Computed values

compound & symmetry & theory & result \\
\hline
ScOCl & Pmmn & r2SCAN+rVV10 & highest phonon frequency 677 cm-1; highest longitudinal phonon frequency at gamma 672 cm-1; mean phonon frequency 301 cm-1; Debye temperature of the mean phonon frequency 578 K; widest phonon gap 0 cm-1; zero point energy 56.0 meV/atom \\
MnVF5·2H2O & Imma & r2SCAN+U & volume 10.6 Å³ per atom \\